DFT results

At the DFT-PBE level, the (010) face of NiCoGeSi (Pmn2<sub>1</sub>) (slab thickness = 10.6 Å) shows a surface energy σ of 2.04 J m-2.
According to PET-OMat-S (machine-learned potential), the (100) face of NiCoSi<sub>4</sub> (Pmmn) (slab thickness = 5.7 Å) has a surface energy σ of 1.52 J m-2.
At the EAM (force field) level, the (010) face of NiFe<sub>4</sub> (Fmmm) (slab thickness = 8.0 Å) shows a surface energy σ of 1.61 J m-2.
At the DFT-PBEsol level, the (010) face of Cd<sub>3</sub>MgO<sub>4</sub> (Amm2) (slab thickness = 4.3 Å) shows a surface energy σ of 2.13 J m-2.
According to DFT-PBEsol, the (100) face of AuCa<sub>3</sub> (Pnma) (slab thickness = 3.9 Å) has a surface energy σ of 0.60 J m-2.
At the PET-OMat-S (machine-learned potential) level, the (101) face of Rh<sub>2</sub>SrGe<sub>2</sub> (I4/mmm) (slab thickness = 7.9 Å) shows a surface energy σ of 1.12 J m-2.
According to PET-OMat-S (machine-learned potential), the (100) face of D022-Ga<sub>3</sub>Ti (slab thickness = 9.5 Å) has a surface energy σ of 1.35 J m-2.
According to optB88-vdW, the (11-20) face of GaAl<sub>2</sub>P<sub>2</sub>As (P3m1) (slab thickness = 3.9 Å) (remark: doubtful: it includes the strain energy of another functional's geometry) has a surface energy σ of 0.79 J m-2.
According to SevenNet-l3i5 (machine-learned potential), the (001) face of delta′-dititanium nitride (slab thickness = 4.4 Å) has a surface energy σ of 1.39 J m-2.
According to PET-OMAD-S (machine-learned potential), the (001) surface of wulfenite (PbMoO4) (I41/a) (9.2 Å film) has a surface energy σ of 0.29 J m-2.
According to PET-OMAD-S (machine-learned potential), the (010) face of mohite (dicopper tin trisulfide) (slab thickness = 17.2 Å) has a surface energy σ of 0.44 J m-2.
According to PBEsol+D3(BJ), the (11-20) surface of MgSiAs2 (P3m1) (6.0 Å film) (remark: doubtful: it includes the strain energy of another functional's geometry) has a surface energy σ of 0.68 J m-2.
According to DFT-PBEsol, the (010) face of Ru<sub>2</sub>PAs (Pmc2<sub>1</sub>) (slab thickness = 6.5 Å) (remark: doubtful: it includes the strain energy of another functional's geometry) has a surface energy σ of 2.34 J m-2.
At the DFT-PBEsol level, the (001) face of Au<sub>2</sub>Pd (I4/mmm) (slab thickness = 11.8 Å) (remark: doubtful: it includes the strain energy of another functional's geometry) shows a surface energy σ of 1.31 J m-2.
At the DFT-PBE level, the (010) surface of W2MoGeSi5 (Cm) (9.2 Å film) shows a surface energy σ of 2.12 J m-2.
According to PET-OMat-S (machine-learned potential), the (11-20) face of AlIn<sub>2</sub>As<sub>3</sub> (P3m1) (slab thickness = 8.4 Å) has a surface energy σ of 0.48 J m-2.